Calculations on a surface W atom (bonded to 10 W, and to C of the adsorbate; level with the adsorbate-free surface's top heavy atom) beside reacted SiMe3(NHSiMe3) (split into C5H16NSi2 (on W) and CH3 (on W)) on clean W(110) (coverage 0.88 per nm²) with RPBE ΔSCF on r2SCAN+rVV10 geometries (remark: its lab check passed, but had no case like this; other products may be lower) yield a W 4f7/2 core-level binding energy relative to E<sub>F</sub> (calibrated against one experimental peak) of 31.17 eV and a ΔBE(W 4f7/2) vs. the substrate peak of -0.22 eV.